Within DFT (r2SCAN), SnMo6Si (P4/mmm, no. 123) is found to have a formation energy of 0.12 eV atom⁻¹.
Within DFT (PBEsol), RuFe2ZnC (P4/mmm) (remark: without LO-TO splitting) is found to have a top zone-centre optical mode of 671 cm^-1.
Ga3BP4 (I-42m, no. 121) (at 3 GPa) was studied in DFT (PBEsol), where its electron effective mass equals 0.31 m_e.
ZrS (P4/nmm, no. 129) (+2% uniaxial strain along [100]) was studied in vdW-DF3-opt1, where its D(E) averaged from about 0.2 eV below to about 0.2 eV above EF equals 0.672 states/eV per atom, its average electron speed at the Fermi level equals 4.869 10⁵ m/s, its E_strain equals 1.732 meV atom⁻¹ and its uniaxial stress (tension positive) equals 1.742 GPa.
Within DFT (LDA), CoLa2N3 (Immm, no. 71) is found to have a D(E) averaged from about 0.2 eV below to about 0.2 eV above EF of 0.722 states/eV per atom, a spin polarization near the Fermi level of -41.62 % and a largest local spin magnetic moment μ_spin of 1.141 Bohr magnetons.
AlIn5N3As3 (P3m1, no. 156) was studied in DFT (PBEsol), where its volume equals 20.3 Å3/atom.
Within WC, L12 InPt3 (Pm-3m, no. 221) (+1.6% uniaxial strain along [110]) is found to have a D(E) averaged from about 0.2 eV below to about 0.2 eV above EF of 0.768 states/eV per atom and an average electron speed at the Fermi level of 3.890 10⁵ m/s.
TaNa2CsTeSe3 (Cm, no. 8) was studied in LAK (remark: doubtful: it includes the strain energy of another functional's geometry), where its formation energy equals -1.15 eV atom⁻¹.
Within DFT (LDA), Li2MgSiS4 (Aem2, no. 39) is found to have a configurational energy (I-42m ordering taken as zero) of 150.7 meV atom⁻¹.
AlLaH6 (R-3m, no. 166) was studied in r²SCANh, where its volume equals 9.5 Å3/atom.
AlAgSe2 (P3m1, no. 156) was studied in PET-MAD-S 1.6 (machine-learned potential), where its formation energy equals -0.65 eV atom⁻¹.
Within DFT (PBEsol), CoRhIrV (Pmmm, no. 47) (at 8 GPa) is found to have a D(E) averaged from about 0.2 eV below to about 0.2 eV above EF of 0.589 states/eV per atom and an average electron speed at the Fermi level of 4.257 10⁵ m/s.